Calculated properties

| formula | system | theory | remark | isotropic ²⁷Al hyperfine coupling a [MHz] | axial ²⁷Al hyperfine coupling b (A∥ = a + 2b) [MHz] |
|---|---|---|---|---|---|
| 2H-AlN | complex formed by a Ca-for-Al substitution and a Sc-for-Al substitution (Ca_Al–Sc_Al), charge 0, spin 1/2, about C1 symmetry, nucleus: Al with 4 N at 1.85 to 1.90 Å, 1.9 Å from the atom with the most spin | r2SCAN on HSE06 geometries | the isotropic part lacks core polarization | -26.7 | 0.59 |